Compound	System	Functional	Remark	Isotropic ¹¹B hyperfine coupling a [MHz]	Axial ¹¹B hyperfine coupling b (A∥ = a + 2b) [MHz]
h-boron nitride	(O_N–N_B) defect complex, at the measured lattice, charge 0, spin 1/2, about Cs symmetry, nucleus: B with 3 N at 1.46 to 1.48 Å, 2.49 Å from the atom with the most spin, mean of 2 alike	r2SCAN on HSE06 geometries	in a test radical the isotropic part was over 25% off the all-electron value	13.6	3.02